{"compound": "clean ruthenium (0001) surface", "system": "reaction [C6H13S]* + Ru(tmm)(CO)3 → [C6H13S]Ru(tmm)(CO)2* + CO (Ru(tmm)(CO)3 = tricarbonyl(trimethylenemethane)ruthenium) at a full inhibitor layer of hexanethiol (bound by HexSH → C6H13S* + ½ H2; 5.7 per nm²), slab cell with a surface area of 1.57 nm²", "method": "optB88-vdW//r2SCAN+rVV10", "remark": "not checked against measurements; a spectator ligand has slipped on or left its metal", "reaction energy (from the separated reactants to the adsorbed products) [eV]": 1.12, "reaction energy (from the separated reactants to the separated products) [eV]": 2.33}
{"compound": "conversion of adsorbed CH₂CHCHO and adsorbed oxygen into adsorbed CH₂CHCO and adsorbed OH on Rh(111)", "method": "r2SCAN+rVV10//rev-vdW-DF2", "remark": "not checked against measurements; the slab's lower magnetic state isn't used", "reaction energy (each species adsorbed separately) [eV]": 0.01}
{"compound": "SiCl₂SiCl₃(ads) → SiCl₃(ads) + SiCl₂(ads) on ScSi(010) (Sc/Si termination, cell axes c < a < b)", "method": "r2SCAN+rVV10//rev-vdW-DF2", "remark": "not checked against measurements; a bond is so stretched that an adsorbate may be little more than its pieces; the program warned about an electronic state", "reaction energy (each species adsorbed separately) [eV]": -0.96}
{"compound": "AlH₂(N(CH₃)₂)(a) → AlH₂(a) + N(CH₃)₂(a) on mixed Al/Co-terminated CoAl (110)", "method": "RPBE//rev-vdW-DF2", "remark": "this method puts whole depositions too far uphill", "reaction energy (each species adsorbed separately) [eV]": 1.20}